First-principles data

Calculations on Cd3InGa2Sb3S3 [Cm] with r2SCAN+D3(BJ) (remark: doubtful: it includes the strain energy of another functional's geometry) yield a mixing enthalpy with respect to R3m CdGaSbS and R3m CdInSbS of -0.892 meV per atom.